Within r²SCAN on r²SCAN+rVV10 geometries, a Cl atom (bonded to Al) of intact adsorbed AlCl3 on clean RuAl(110) (adsorbed at an areal density of 1.00/nm²) (remark: at best metastable, as a reacted form is lower) is found to have a Bader charge of Cl (ground state) of -0.79 e, a Bader charge of Cl (with the core hole, counting its charge) of -0.07 e and an adsorbate's gain of Bader electrons with the core hole (which overstates the charge transfer) of 0.62.
A surface Mo atom (bonded to 14 Mo; 2.1 Å below the surface's top heavy atom; one of 16 alike) of clean Mo(110) was studied in RPBE ΔSCF on r²SCAN+rVV10 geometries, where its core-level Mo 3d5/2 binding energy (from the Fermi level, calibrated to one measured line) equals 228.02 eV and its core-level Mo 3d5/2 binding-energy shift (relative to the substrate's own line) equals 0.12 eV.